Task: estimate the LAK on r2SCAN geometries result for a Ga atom (bonded to 3 O and 1 H; to 4 O without the defect; 1.74 Å from the defect) at an O vacancy holding two H (charge +2; as one H on metal and a hydroxyl; the missing O was bonded to 2 Ga and 2 Zn; nearest metals Ga at 1.8 Å, Ga at 1.9 Å, Zn at 2.6 Å, Zn at 3.4 Å and Zn at 3.6 Å) in a-InGaZnO4 at a low density of 5.24 g/cm³ (remark: such values missed their lab check; a learned potential made the glass; includes a lasting rearrangement of the glass).
Answer: NQCC C_Q for Ga-71 23.5 MHz